Calculated properties

Q: What does PBEsol on HSE06 geometries give for a rhenium substitutional in diamond cubic Si (Fd-3m) (charge 0, spin 1/2, about D2d symmetry, nucleus: Si with 4 Si at 2.35 to 2.37 Å, 3.86 Å from the atom with the most spin, mean of 4 alike) (remark: another electronic state than HSE06's; not a gapped ground state in this method; the isotropic part lacks core polarization)?
A: The ²⁹Si isotropic hyperfine coupling constant is -0.46 MHz and the A_dip(²⁹Si) (A∥ = A_iso + 2A_dip) is 0.17 MHz.

Q: What does DD-PBE0 on HSE06 geometries give for Ge on Si's site next to a vacancy of Si in beta-Si3N4 (P63/m) (charge -1, spin 1/2, about C1 symmetry, nucleus: Si with 4 N at 1.69 to 1.74 Å, 1.69 Å from the atom with the most spin) (remark: the isotropic part lacks core polarization)?
A: The ²⁹Si isotropic hyperfine coupling constant is 24.2 MHz and the A_dip(²⁹Si) (A∥ = A_iso + 2A_dip) is -2.59 MHz.

Q: What does r2SCAN on HSE06 geometries give for interstitial B in α-quartz SiO2 (P3221) (charge +2, spin 1/2, about C1 symmetry, nucleus: Si with 4 O at 1.58 to 1.77 Å, 2.86 Å from the atom with the most spin) (remark: this charge is never the stable one; the isotropic part lacks core polarization)?
A: The ²⁹Si isotropic hyperfine coupling constant is -48.7 MHz and the A_dip(²⁹Si) (A∥ = A_iso + 2A_dip) is -2.71 MHz.

Q: What does PBEsol on HSE06 geometries give for an interstitial fluorine atom paired with an interstitial oxygen atom in 4H-SiC (4H polytype, charge 0, spin 1/2, about Cs symmetry, nucleus: Si with 1 O at 1.76 Å and 4 C at 1.83 to 2.22 Å, 2.22 Å from the atom with the most spin) (remark: this charge is never the stable one; the isotropic part lacks core polarization)?
A: The ²⁹Si isotropic hyperfine coupling constant is 8.34 MHz and the A_dip(²⁹Si) (A∥ = A_iso + 2A_dip) is -1.66 MHz.